Calculated properties

rev-vdW-DF2 predicts that SnS (P21/m, No. 11) has a calculated band gap of 0.34 eV. When SnS (orthorhombic distorted rocksalt) is measured, the band gap is 1.1 eV.

DFT-HSE06 gives Sc2CoGaGe (C2/m, No. 12) (uniaxially strained by -4.5% along [100]) a calculated band gap of 0.00 eV.

DFT (LDA) gives InAl2As3 (Imm2, No. 44) ([001] axis strained by +2%, remaining dimensions unchanged) a calculated band gap of 0.95 eV.

DFT-HSE06 gives Hf2SSeTe2 (Pmm2, No. 25) (pressure: 0.5 GPa) a calculated band gap of 0.00 eV.

GW (G0W0 from r²SCAN) predicts that Hg2Be3Se3Te2 (Cm, No. 8) (uniaxially strained by +2% along [010]) has a calculated band gap of 1.61 eV.

DD-r²SCANH gives C7H5Br2NO2 (P-1, No. 2) (uniaxially strained by -3% along [001]) a calculated band gap of 5.02 eV.

GFN1-xTB (tight binding) gives Mo15Sn2Se19 (R-3c, No. 167) ((0001) in-plane biaxial strain of -2%) a calculated band gap of 0.00 eV.

LAK gives AlB3N3As (Pm, No. 6) a calculated band gap of 0.00 eV.